chalcopyrite copper aluminum ditelluride by r2SCAN+rVV10 → mean atomic volume 27.0 Å³/atom
TlCa7Ag16Se16 (space group P-3m1, no. 164) by r2SCANh → maximum on-site magnetic moment 0.09 μ_B, magnetization 0.01 T